Ge2Sb2Se5 in P-3m1, No. 164 / DFT-LDA (remark: doubtful: it includes the strain energy of another functional's geometry) / ΔHf: -0.23 eV/atom
A15 Nb3Si in Pm-3n / DFT-LDA / ΔHf: -0.41 eV/atom
Si2SeS3 in C2, No. 5 / SevenNet-l3i5+D3(BJ) (machine-learned potential) / ΔHf: -0.66 eV/atom
Sc3GaBAl3N8 in Pm / PET-OMat-S (machine-learned potential) / ΔHf: -1.18 eV/atom